Task: estimate the r²SCAN result for SrReO₄ (P2₁/c).
Answer: volume 14 Å³/atom